Computed values

## RbIrTaO6 (Imm2)
r²SCAN+rVV10 results
calculated band gap: 0.35 eV

## CdInS2Cl (P3m1, trigonal)
vdW-DF-cx results
calculated band gap: 1.25 eV

## MnTcF6 (Fm-3m, cubic)
r²SCAN+U results
calculated band gap: 2.78 eV

## ZrI3 (Pnnm, orthorhombic)
HSE06 hybrid DFT results
calculated band gap: 1.08 eV

## TiO2(B) (C2/m)
r²SCANh results
calculated band gap: 3.99 eV
observed: band gap = 3.0 eV (TiO2 (B), n-type)

## tetragonal LuO(OH)
r²SCAN+D4 results
calculated band gap: 5.45 eV

## Cs2AuF5 (P4/mmm, tetragonal)
r²SCAN+rVV10 results
calculated band gap: 0.74 eV

## Rb2NaInSb2 (Ibam, orthorhombic)
DFT (PBE) results
calculated band gap: 0.70 eV